Calculated properties

When arsenic substituting for selenium in Ag2 Be1 Ge1 Se4 [I-4] (1 of 16 replaced) is calculated with r²SCAN, the cell length a is 5.926 Å, the cell parameter along the c axis is 10.46 Å, the average nearest-neighbor distance at the 4-coordinate dopant site is 2.426 Å and the atomic volume change ΔΩ/Ω0 is -0.256 %.

We ran rVV10 on Te substituting for Se in FeRhSe2 [P-4m2] (12.5% Te) (remark: doubtful) and found that its cell length a is 3.862 Å, its cell parameter along the c axis is 5.633 Å, its average nearest-neighbor distance at the 4-coordinate dopant site is 2.624 Å and its atomic volume change ΔΩ/Ω0 is 4.673 %.